compound  system  theory  remark  E_vac − E_CBM [eV]
ScSbSeTe2  two-dimensional crystal  HSE06  doubtful  4.77
CaH2O2  two-dimensional crystal, on the lattice of CdH2O2  LDA+U  -  1.35
HfZrO3Te  two-dimensional crystal  PBE  doubtful  4.15
MoSSe  two-dimensional crystal, +2% biaxial strain in its plane  PBEsol  doubtful  4.62
Bi2Te2S  sheet, +3.6% uniaxial strain along a shortest lattice vector  r2SCAN  -  4.77
ordered W0.5Mo0.5Se2  two-dimensional crystal, +1% biaxial strain in its plane  HSE03  -  3.88
MgP2SnS6  two-dimensional crystal, -0.8% biaxial strain in its plane  r2SCAN  -  3.67
ScSbSe3  two-dimensional crystal  AM05  -  4.96
ordered W0.5Mo0.5Te2  two-dimensional crystal  PBE  -  3.72
SnS  two-dimensional crystal  WC  -  3.22
PtS2  two-dimensional crystal  PBEsol  -  4.60
SnSiS2Se2  two-dimensional crystal  r2SCAN  doubtful  5.85
ordered Hf0.6Zr0.4S2  two-dimensional crystal, +0.5% uniaxial strain along a shortest lattice vector  r2SCAN  -  5.17
PtZrTiS6  two-dimensional crystal, +3% biaxial strain in its plane  HSE06  -  5.11
SnGeBi4Te8  two-dimensional crystal, +1.5% uniaxial strain in its plane, at right angles to a shortest lattice vector  HSE06@PBE  -  4.27
Cd2ZnCl6  two-dimensional crystal, +1.2% biaxial strain in its plane  LDA  -  3.94